DFT results

InGaZnO4 (P2/m), O-site Se, Ga and Zn ordered in rows, charge +3, spin 1/2, on the O site with 1 Ga and 3 In at a mean 2.15 Å, about C1 symmetry, nucleus: Se with 1 O at 1.84 Å, 2 In at 2.50 to 2.89 Å and 1 Ga at 2.63 Å, part of the defect and with the most spin / PBEsol on HSE06 geometries (remark: this charge is never the stable one) / ∫(ρ↑ − ρ↓) dV over the atom's Voronoi cell: 0.421 electrons
amorphous In-Ga-Zn oxide (In:Ga:Zn = 4:2:3), O atom (neighbours Ga at 1.82 Å (which has 4 O), Zn at 1.99 Å (5 O), In at 2.08 Å (6 O); 3.38 Å from the defect) at an O vacancy (charge 0; the missing O was bonded to 1 In and 2 Ga; nearest metals Ga at 1.5 Å, In at 1.7 Å, Ga at 2.9 Å, In at 3.0 Å and Zn at 3.2 Å) / r²SCAN (remark: such values missed their lab check; a learned potential made the glass) / ¹⁷O quadrupole coupling constant (C_Q): 4.90 MHz / ηQ: 0.46